First-principles data

Formula & Space group & System & Method & Calculated band gap [eV] & lab value \\
\hline
Ca$_2$OTe & P4/nmm & - & CAM-B3LYP & 5.62 & - \\
MgSe$_5$Zn$_4$ & I-4m2 & - & SCAN & 1.99 & - \\
wurtzite zinc sulfide & - & (10-10)-plane biaxial strain: +2% & HSE06 hybrid DFT & 3.19 & unstrained ZnS (2H, P63mc): band gap = 3.91 eV (2 K, gap at Gamma) \\
CaF$_6$K$_2$Mg & Fm-3m & same cell size and shape as Rb$_2$CaMgF$_6$ & DFT-LDA & 6.61 & - \\
V3AuCu & I4mm & - & HSE06 hybrid DFT & 0.00 & - \\
Al$_5$BN$_6$ & P31m & ε_[0001] = +3%, uniaxial & HSE06 hybrid DFT & 5.87 & - \\
bismuth diselenide (BiSe$_2$) & Ibam & - & DFT (PBEsol) & 0.00 & - \\
Cd$_2$PbS$_2$Te & P3m1 & - & MS1 & 0.81 & - \\
MgS$_3$SeZn$_3$ & R3m & - & HSE06 hybrid DFT & 3.23 & - \\
CuLaSi$_3$ & Fmm2 & - & HSE06 hybrid DFT & 0.00 & - \\
chalcopyrite zinc germanium arsenide & I-42d & (110)-plane biaxial strain: +2.4% & LC-ωPBE & 5.32 & unstrained ZnGeAs2 (chalcopyrite, I-42d): band gap = 1.15 eV (at Γ) \\
face-centered cubic platinum & - & - & N12 & 0.00 & band gap = 0 eV (a metal, no gap) \\
Pt$_3$Ti$_2$ & C2/m & - & HSEsol & 0.00 & - \\
CaZrHf2O7 & C2 & -1% biaxial strain in the (001) plane & vdW-DF-C09 & 4.64 & - \\
Na2CdSnSe4 & I-4 & on the lattice of Na2CdSnS4 & DD-r2SCANH & 3.21 & - \\
Br$_6$VZr & P-31m & under an applied pressure of 1.5 GPa & HSE06+D3(BJ) & 2.28 & - \\
CsPZn & P6$_3$/mmc & - & DD-RSH-CAM & 1.40 & - \\
BrCsF$_2$ & Pnnm & (010)-plane biaxial strain: +1% & r2SCAN+SOC & 3.86 & - \\
Br$_2$ILa & Cmc2$_1$ & uniaxial strain ∥ [100]: +2%, transverse dimensions constant & HSE06+D3(BJ) & 3.53 & - \\
As$_2$Co$_2$Sr & I4/mmm & - & DFT (PBEsol) & 0.00 & - \\
β-beryllium oxide & - & - & HSE06 hybrid DFT & 9.10 & BeO (P63mc): band gap = 10.5 eV \\
Cd$_4$STe$_4$Zn & R3m & - & DFT (PBEsol) & 0.27 & - \\
GeInO$_7$SiY & P1 & - & DD-RSH-CAM+SOC & 7.15 & - \\
Pt5SiAs & P4/mmm & - & HSE06 hybrid DFT & 0.00 & - \\